Computed values

compound & space group & functional & result \\
\hline
O9 S2 Zn3 & No. 11 & r2SCAN & mean Bader charge on zinc atoms 1.44 e; mean Bader charge on sulfur atoms 4.12 e; mean Bader charge on oxygen atoms -1.40 e \\
Bi1 Eu1 Na3 Sb2 Sr2 & No. 38 & r2SCAN+rVV10 & mean Bader charge on sodium atoms 0.77 e; mean Bader charge on strontium atoms 1.38 e; mean Bader charge on europium atoms 1.26 e; mean Bader charge on bismuth atoms -2.12 e; mean Bader charge on antimony atoms -2.10 e \\
Ag2 Al7 La3 & No. 166 & r2SCAN & mean Bader charge on lanthanum atoms 1.22 e; mean Bader charge on silver atoms -1.35 e; mean Bader charge on aluminum atoms -0.14 e \\
In3SiF7 & Cm & r2SCAN+rVV10 & mean Bader charge on indium atoms 0.91 e; mean Bader charge on silicon atoms 3.41 e; mean Bader charge on fluorine atoms -0.88 e \\